[rSCAN] Ge5C (11-20) in P3m1, No. 156, film thickness 7.5 Å (remark: doubtful: it includes the strain energy of another functional's geometry): specific surface energy = 0.76 J m⁻²
[PBE+D3(BJ)] Cd5S3SeTe in R3m, (11-20) surface, 4.2 Å film (remark: doubtful: it includes the strain energy of another functional's geometry): specific surface energy = 0.40 J m⁻²
[PET-OMAD-S (machine-learned potential)] Sn2SbCl (11-20) in R-3m, No. 166, film thickness 9.0 Å: specific surface energy = 0.34 J m⁻²
[Tersoff (force field)] CSi3 (11-20) in R3m, No. 160, film thickness 6.7 Å: specific surface energy = 1.41 J m⁻²
[r2SCAN+D4] CuAu-type NaBi (110), film thickness 19.2 Å (remark: doubtful: it includes the strain energy of another functional's geometry): specific surface energy = 0.34 J m⁻²
[SevenNet-0 (machine-learned potential)] Co2Ni in P-3m1, (0001) surface, 12.0 Å film: specific surface energy = 1.85 J m⁻²
[DFT-PBE] W2MoGe3Si3 (010) in Cm, No. 8, film thickness 7.0 Å: specific surface energy = 1.89 J m⁻²
[DFT-PBEsol] FeMoSi2 (001) in P2_1, No. 4, film thickness 14.0 Å: specific surface energy = 2.69 J m⁻²
[DFT-PBEsol] CaFe2P2 (100) in I4/mmm, No. 139, film thickness 5.7 Å: specific surface energy = 2.11 J m⁻²
[DFT-PBEsol] RhTaO4 (110) in I4_1md, No. 109, film thickness 4.7 Å: specific surface energy = 1.27 J m⁻²
[vdW-DF-C09] delta-tungsten mononitride (11-20) in P-6m2, No. 187, film thickness 5.7 Å (remark: doubtful: it includes the strain energy of another functional's geometry): specific surface energy = 2.47 J m⁻²
[DFT-PBEsol] RuNiSi4 (101) in P4/mmm, No. 123, film thickness 6.3 Å: specific surface energy = 1.28 J m⁻²
[DFT-r2SCAN] In2AlAs2Sb in Imm2, (100) surface, 6.4 Å film: specific surface energy = 0.61 J m⁻²
[DFT-PBE] hcp Pt in P63/mmc, (11-20) surface, 9.7 Å film: specific surface energy = 1.68 J m⁻²; vs observed: Pt (Fm-3m): mean surface energy 2.28 J/m² (polycrystal)
[DFT-r2SCAN] fcc ytterbium (001) in Fm-3m, No. 225, film thickness 5.4 Å: specific surface energy = 0.51 J m⁻²
[vdW-DF-cx] cuprite (red copper oxide), (111) surface, film thickness 12.5 Å (remark: doubtful: it includes the strain energy of another functional's geometry): specific surface energy = 1.08 J m⁻²